Calculated properties

Within r²SCAN+rVV10, a bilayer of GaSe-type GaInS2 (S-Ga-In-S from the bottom) on HfSe2 with its upper layer shifted 5/12 of the cell's long diagonal from AbC CbbC stacking (planes lettered upward from the bottom, anions in caps, common lattice by strain, AbC AccA at slide fraction 1/3) (remark: not checked against measurements) is found to have an energy relative to AbC AccA stacking of 9.62 meV per unit cell, an interlayer gap Δz between the interfacial atomic planes of 3.209 Å and an electrostatic potential difference (vacuum above minus vacuum below) of -361.5 mV.